Simulation summary

| Compound | System | Functional | Remark | Quadrupole coupling C_Q of ¹⁷O [MHz] |
|---|---|---|---|---|
| a-InGaZnO4 (cooling rate 3 K/ps) | O atom (bonded to 2 In and 2 Zn; 2.80 Å from the defect) at an O vacancy holding two H (charge 0; as two H on metals; the missing O was bonded to 2 In and 1 Zn; nearest metals In at 2.0 Å, In at 2.1 Å, Zn at 2.2 Å, Ga at 2.9 Å and Zn at 3.3 Å) | LAK on r²SCAN geometries | such values missed their lab check; a learned potential made the glass | -2.53 |